Computed values

According to DFT-HSE06, a neutral Co vacancy ($\mathrm{V_{Co}}$) (site 1 of 2) in G-phase Ti$_{6}$Co$_{7}$Al$_{16}$ (supercell size: 29 atoms) has a D(E) averaged from about 0.4 eV below to about 0.4 eV above E$_{F}$ of 0.459 states/eV per atom.

According to MS0, Y at the Ba position ($\mathrm{Y_{Ba}}$) (9-fold site) in Ba$_{5}$V$_{5}$O$_{14}$ (P$\bar{3}$m1, no. 164) (1-in-5 replacement) has a D(E) averaged from about 0.4 eV below to about 0.4 eV above E$_{F}$ of 0.291 states/eV per atom, a spin polarisation near the Fermi level of 98.59 %, a total magnetization of the cell of 8 Bohr magnetons and a largest local magnetic moment (spin contribution) of 2.261 Bohr magnetons.

According to GFN1-xTB (tight binding), Ge at the Si position ($\mathrm{Ge_{Si}}$) (site 4 of 6) in Si$_{11}$C (P$\bar{4}$m2, no. 115) (1-in-44 replacement) has a D(E) averaged from about 0.4 eV below to about 0.4 eV above E$_{F}$ of 0.077 states/eV per atom.

According to DFT-r2SCAN, a neutral Ca vacancy ($\mathrm{V_{Ca}}$) in CaMgSn$_{6}$ (P4/mmm, no. 123) (supercell size: 32 atoms) has a D(E) averaged from about 0.4 eV below to about 0.4 eV above E$_{F}$ of 0.430 states/eV per atom.

At the DFT-HSE06 level, Sr4Ca6PdIr3 (P1) shows a D(E) averaged from about 0.4 eV below to about 0.4 eV above E$_{F}$ of 0.397 states/eV per atom.

At the r2SCAN+SOC level, Al at the Sn position ($\mathrm{Al_{Sn}}$) in YScPd$_{4}$Sn$_{2}$ (R$\bar{3}$m, no. 166) (1-in-8 replacement) shows a D(E) averaged from about 0.4 eV below to about 0.4 eV above E$_{F}$ of 0.465 states/eV per atom.

At the N12 level, VIr$_{2}$Te$_{4}$Se$_{2}$ (Cm, no. 8) shows a D(E) averaged from about 0.4 eV below to about 0.4 eV above E$_{F}$ of 0.555 states/eV per atom, a spin polarisation near the Fermi level of 25.65 % and a largest local magnetic moment (spin contribution) of 1.398 Bohr magnetons.

According to MS-PBEl, Cl at the S position ($\mathrm{Cl_{S}}$) in LaYPS (R3m, no. 160) (1-in-7 replacement) has a D(E) averaged from about 0.4 eV below to about 0.4 eV above E$_{F}$ of 0.356 states/eV per atom.

At the DFT-r2SCAN level, Au substituting for Cu (site 1 of 2) in MnPtCu2 (I-4m2) (1 in 16) shows a D(E) averaged from about 0.4 eV below to about 0.4 eV above E$_{F}$ of 0.273 states/eV per atom, a spin polarisation near the Fermi level of 4.31 %, a total magnetization of the cell of 0.200 Bohr magnetons and a largest local magnetic moment (spin contribution) of 4.071 Bohr magnetons.

At the rVV10+SOC level, neutral interstitial Pd ($\mathrm{Pd_{i}}$) in HfPd$_{5}$Zn (P4/mmm, no. 123) (supercell size: 28 atoms) shows a D(E) averaged from about 0.4 eV below to about 0.4 eV above E$_{F}$ of 0.535 states/eV per atom.

According to r2SCAN+SOC, a neutral Hf-on-Zr antisite defect ($\mathrm{Hf_{Zr}}$) in Hf$_{2}$ZrAl (P4/mmm, no. 123) (supercell size: 32 atoms) has a D(E) averaged from about 0.4 eV below to about 0.4 eV above E$_{F}$ of 0.784 states/eV per atom.

According to vdW-DF2, ordered In$_{0.6}$Al$_{0.4}$P (C2/m, no. 12) has a D(E) averaged from about 0.4 eV below to about 0.4 eV above E$_{F}$ of 0.448 states/eV per atom.